formula & symmetry & case & theory & remark & result \\
\hline
Cu2Al3 & P-3m1 & free-standing 1.14 nm thick (10-10) film, 10 atomic layers, both faces Al-terminated & RPBE on rescaled r2SCAN geometries & - & N(EF) 0.324 states/(eV atom) \\
rutile GeO2 & P42/mnm & Tc on Ge's site, charge +1, spin 1, about C2h symmetry, nucleus: Tc with 6 O at 1.91 to 1.94 Å, part of the defect and with the most spin & r2SCAN on HSE06 geometries & transition-metal guests' couplings missed their lab check; the ground state is unsure; the orbital term is left out, and may be large & a_iso for technetium-99 -288 MHz; ⁹⁹Tc dipolar hyperfine constant b (A∥ = a + 2b) 52.8 MHz \\
MoO2Cl2 on AlN(10-10) with each top-layer Al capped by one F and each top-layer N by one H & - & molecular adsorbate, areal density 1.08 nm⁻² & r2SCAN+rVV10 & not checked against measurements & electronic adsorption energy ΔE_ads, exothermic negative -0.89 eV \\
3C-SiC (space group F-43m) doped with 1.5×10²¹ cm⁻³ Mn occupying 3.12% of the C sites & - & neutral dopants repeated periodically, r2SCAN lattice constants of the undoped host, site symmetry m (Cs), SOC neglected & r²SCAN & not checked against measurements; another form is close in energy, and other methods may prefer it; the valence band edge is ill-defined & doping-induced shift of the lowest level of the split valence band edge (minority spin) -0.371 eV; spectral weight of the lowest VBM-derived level (minority spin) 31 %; doping-induced valence-band-edge shift ΔEv for the second-lowest split component (minority spin) -0.276 eV; spectral weight of the next-to-lowest minority-spin level formed by the splitting of the top of the valence band 24 %; shift on doping of the third-lowest level into which the valence band edge splits, minority spin 0.301 eV; relative spectral weight of the third-lowest level of the split VB edge, minority spin 16 % \\
amorphous In-Ga-Zn oxide (In:Ga:Zn = 3:2:1) & - & In atom (with a share of the trapped electrons; neighbours O at 2.10, 2.15, 2.20 and 2.30 Å; nearest metal In at 2.84 Å; 2.21 Å from the defect) at an O vacancy holding one H (charge -1; as H on metal; the missing O was bonded to 1 In, 1 Ga and 1 Zn; nearest metals Zn at 1.9 Å, Ga at 1.9 Å, In at 2.2 Å, Ga at 3.2 Å and In at 3.7 Å) & r²SCAN & a learned potential made the glass; metals trap two of the electrons, and in HSE06 such forms are almost never as stable as charge +1 & ns(defect) − ns(no defect) within the same atom's sphere 0.12 \\
ordered Hf0.5Zr0.5O2 & #7 & Ag_Hf center, polar orthorhombic phase, Hf and Zr in alternate (001) planes, charge +1, spin 1, about C1 symmetry, nucleus: Zr with 7 O at 2.02 to 2.26 Å, 4.37 Å from the atom with the most spin & PBEsol on HSE06 geometries & not checked against measurements; a lower, rearranged state exists & e²qQ/h (⁹¹Zr) -37.1 MHz \\
Os2Al3 & I4/mmm & free-standing 0.44 nm thick (110) film, 2 atomic layers & PBEsol on rescaled r2SCAN geometries & not checked against measurements & E − E_bulk per atom at 0 K 0.905 eV per atom; excess energy normalized by the nominal surface area at 0 K 2.33 J m⁻² \\
sinoite (Si2N2O) & - & Ti_Si center, M_tot = 0 μ_B at q = 0, M_tot = 1 μ_B at q = -1 & HSE & such barriers missed their lab check, and real ones can be far lower & classical electron-capture energy barrier from the crossing of the configuration-coordinate curves, initial charge 0 0.52 eV; Marcus barrier for electron capture in charge state 0 0.46 eV \\
cubic Y2O3 & Ia-3 & N on O's site next to N on O's site, charge -1, spin 1/2, about C2 symmetry, nucleus: Y with 2 N at 2.25 to 2.26 Å and 4 O at 2.30 to 2.35 Å, 2.25 Å from the atom with the most spin & PBEsol on HSE06 geometries & this charge is never the stable one; the isotropic part lacks core polarization & isotropic hyperfine constant a of yttrium-89 9.33 MHz; anisotropic ⁸⁹Y hyperfine parameter b (A∥ = a + 2b) 0.26 MHz \\
reaction MoH2(EtCp)2* → MoH(EtCp)2* + H* on Mo(110) precovered with 9.1 O per nm² & - & supercell area of 1.75 nm² & harmonic transition-state theory on RPBE//rev-vdW-DF2 & an adsorbate's ring lies on the surface, and has nearly left its metal; may be too fast, as any rise to the separated fragments isn't counted & log10 k_fwd (s⁻¹) at 200 °C 9.5; log10 k_fwd (s⁻¹) at 300 °C 10.1; log10 k_fwd (s⁻¹) at 400 °C 10.5 \\
amorphous In-Ga-Zn oxide (In:Ga:Zn = 2:3:1) & - & O atom (bonded to 2 Ga and 1 Zn; 3.33 Å from the defect) at interstitial H (charge +1; as a hydroxyl; nearest metals Ga at 2.5 Å, Ga at 2.6 Å, Ga at 2.6 Å, Zn at 2.7 Å and In at 2.8 Å) & LAK on r2SCAN geometries & such values missed their lab check; a learned potential made the glass & C_Q(¹⁷O) 5.85 MHz \\
InGaZnO4 with an amorphous structure & - & Zn atom (bonded to 4 O; 3.87 Å from the defect) at an O vacancy holding two H (charge 0; as one H on metal and a hydroxyl; the missing O was bonded to 3 In; nearest metals In at 2.0 Å, In at 2.2 Å, In at 2.3 Å, Zn at 3.0 Å and In at 3.2 Å) & r²SCAN & such values missed their lab check; a learned potential made the glass; includes a lasting rearrangement of the glass & zinc-67 quadrupolar coupling C_Q 30.5 MHz; asymmetry parameter of the nuclear quadrupole interaction 0.41 \\
(Be, Ti)-codoped GaN in the rocksalt structure (16.7% and 16.7% of cation sites, respectively) & - & zero external stress, random alloy modelled by one Ga32Be8Ti8N48 SQS & HSE06 on r2SCAN+rVV10 geometries & the same calculation in r2SCAN+rVV10 missed its lab check & energy above the wurtzite phase 656.6 meV per formula unit \\
[Cr(C3H2O4)(OH)(H2O)3](aq) & - & octahedral, quartet, ligand bound by 2 carboxyl O; ligand, in any protonation state: malonate & B3LYP-D4/C-PCM with no outer waters & - & highest normal-mode frequency (harmonic) 3814 cm-1 \\
an O vacancy in amorphous In-Hf oxide (In:Hf = 5:1) & - & mean over sites & HISS & a learned potential made the glass; not checked against measurements; leaves out sites that trap nothing, so probably too deep for the whole film; some of its traps are shallow in r2SCAN, and may ionise in a larger cell & (+2/0) defect level below the bottom of the conduction band -0.16 eV; EC − ε(+2/0) after any downhill hop in each charge state -0.33 eV; thermodynamic +2/0 transition level measured down from the CBM, both charges on a single site 0.27 eV \\
Al/Al(111), single adatom at a B-type step with alternating Al and Cu edge atoms & - & - & transition-state theory on r2SCAN+rVV10 & this method missed its lab check on barriers; the added element's arrangement is assumed & k_terrace per path for hopping (T = 25 °C) 7.1e+09 s⁻¹; k_terrace per path for hopping (T = 100 °C) 2.4e+10 s⁻¹; k_terrace per path for hopping (T = 250 °C) 9.7e+10 s⁻¹ \\